{"formula": "β-Si3N4(0001) with 6.0 NH2 and 6.0 NH per nm²", "case": "reaction N-SiH2(NEt2)* + NH3 → N-SiH2(NH2)* + HNEt2 (co-reactant's ligand exchange; following N-H* + SiH2(NEt2)2 → N-SiH2(NEt2)* + HNEt2; the grafted Si is bonded to one NH of the surface), 1.50 nm² cell", "xc": "rev-vdW-DF2//r2SCAN+rVV10", "remark": "not checked against measurements", "adsorption energy before reaction (negative if bound) [eV]": -0.25, "reaction energy (from the separated reactants to the separated products) [eV]": 0.12, "reaction energy (from the separated reactants to the adsorbed products, before desorption) [eV]": -0.19, "desorption energy of the gaseous product [eV]": 0.31}
{"formula": "OH-covered wurtzite ZnO(0001) with 5.6 bridging OH groups per nm²", "case": "reaction O-H* + SiH3(NiPr2) → O-SiH3* + HNiPr2 (first ligand exchange), 1.08 nm² surface cell", "xc": "rev-vdW-DF2//r2SCAN+rVV10", "remark": "not checked against measurements; other bonds change too; the polar slab has an unscreened field", "adsorption energy before reaction (negative if bound) [eV]": -1.18}
{"formula": "H-covered Ge(111)", "case": "reaction SiH2Cl2(g) + H* → SiHCl2* + H2(g) (exchange with a surface group; the two bonds swap partners) at a surface Ge atom, 1.25 nm² cell", "xc": "HSE06-D3(BJ)//r2SCAN+rVV10", "remark": "not checked against measurements", "adsorption energy before reaction (negative if bound) [eV]": -0.35, "reaction energy (from the separated reactants to the separated products) [eV]": -0.57, "reaction energy (from the separated reactants to the adsorbed products, before desorption) [eV]": -0.63, "desorption energy of the gaseous product [eV]": 0.06}
{"formula": "pristine amorphous InGaZnO4", "case": "reaction NH3 → NH2* + H* (dissociative adsorption), 1.16 nm² supercell", "xc": "RPBE//r2SCAN+rVV10", "remark": "not checked against measurements; one patch of a glass that a learned potential made", "adsorption energy before reaction (negative if bound) [eV]": -1.10, "reaction energy (from the separated reactants to the product) [eV]": -0.72, "reaction energy (from the separated reactants to the product, at the best site found) [eV]": -1.02}
{"formula": "clean 2×1-reconstructed Si(001) surface with one Ge impurity just beneath the reaction site", "case": "reaction SiH2Cl2(g) → SiHCl2* + H* (dissociative adsorption) at the two atoms of one dimer (bare Si and bare Si), 2.36 nm² surface cell", "xc": "RPBE//r2SCAN+rVV10", "remark": "not checked against measurements", "adsorption energy before reaction (negative if bound) [eV]": 0.17, "reaction energy (from the separated reactants to the product) [eV]": -1.65}
{"formula": "bare bixbyite In2O3(111) surface", "case": "ligand transfer O* + NbF5 → O-NbF4* + F*, which hands F to a top In atom (originally bonded to 5 O), 1.78 nm² surface cell", "xc": "rev-vdW-DF2//r2SCAN+rVV10", "remark": "not checked against measurements", "adsorption energy before reaction (negative if bound) [eV]": -1.99, "reaction energy (from the separated reactants to the product) [eV]": -1.55, "reaction energy (from the separated reactants to the product, at the best site found) [eV]": -1.52}
{"formula": "stepped silicon (001)-(2×1) surface, rebonded SB edge structure, all other surface sites capped by H", "case": "reaction SiCl2(g) → SiCl2* (addition to dangling bonds; the Si atom bridges the two sites) at two neighbouring rebonded atoms at a step's foot (bare Si and bare Si), 4.73 nm² surface cell", "xc": "ωB97M-V//r2SCAN+rVV10", "remark": "not checked against measurements; one of the step's bonds has already formed", "adsorption energy before reaction (negative if bound) [eV]": -1.66}
{"formula": "bare rutile TiO2(110)", "case": "reaction SiMe3(NMe2) → SiMe3* + NMe2* (dissociative adsorption), 1.15 nm² surface cell", "xc": "rev-vdW-DF2//r2SCAN+rVV10", "remark": "not checked against measurements; sensitive to the slab's thickness", "adsorption energy before reaction (negative if bound) [eV]": -0.92, "reaction energy (from the separated reactants to the product) [eV]": -1.77}
{"formula": "α-cristobalite SiO2(101) with 4.9 single silanols per nm²", "case": "etch step (*O)3Zr(OH) + HF(g) → (*O)3ZrF + H2O(g) (HF replacing OH; Zr in place of the reacting Si atom), 1.63 nm² cell", "xc": "HSE06-D3(BJ)//r2SCAN+rVV10 with a ωB97M-V cluster correction", "remark": "not checked against measurements; a lower adsorbed state, with the proton already passed, may exist", "adsorption energy before reaction (negative if bound) [eV]": -0.64}
{"formula": "otherwise H-covered diamond(001)-2×1", "case": "reaction C2H4(g) → C2H4* (addition to dangling bonds; one C atom bonds to the bare site) at a bare C atom, a neighbouring C bears H, 1.01 nm² cell", "xc": "r2SCAN+rVV10", "remark": "not checked against measurements", "adsorption energy before reaction (negative if bound) [eV]": -0.18, "reaction energy (from the separated reactants to the product) [eV]": -1.14}
{"formula": "4H-SiC(000-1) with H on all other sites", "case": "reaction N2(g) → N2* (addition to dangling bonds; one N atom bonds to each site) at two neighbouring top atoms (bare C and bare C), 0.98 nm² surface cell", "xc": "RPBE//r2SCAN+rVV10", "remark": "not checked against measurements", "adsorption energy before reaction (negative if bound) [eV]": 0.08, "reaction energy (from the separated reactants to the product) [eV]": 0.36}
{"formula": "bare Ru(0001) surface", "case": "reaction H2 → H* + H* (dissociative adsorption), 1.01 nm² surface cell", "xc": "RPBE//r2SCAN+rVV10", "remark": "not checked against measurements", "adsorption energy before reaction (negative if bound) [eV]": -0.27, "reaction energy (from the separated reactants to the product) [eV]": -0.87, "reaction energy (from the separated reactants to the product, at the best site found) [eV]": -0.93}